Calculated properties

formula, symmetry, method, net magnetic moment [μB per atom]
Cs2KWO3F3, R3m, r²SCAN, 0.00